DFT results

indium monophosphide (InP) was studied in GW (G0W0 from PBE), where its calculated direct band gap equals 0.937 eV. Measurements on it find a band gap of 1.35 eV (cubic (-43m)).